crystal, symmetry, method, 5d orbital population per Ta atom (occupied states), DOS-weighted average of E − E_F over occupied Ta 5d states [eV], 4d orbital population per Ru atom (occupied states), DOS-weighted average of E − E_F over occupied Ru 4d states [eV]
orthorhombic RuTa3, No. 63, DFT (r2SCAN), 4.0, -2.34, 7.2, -3.09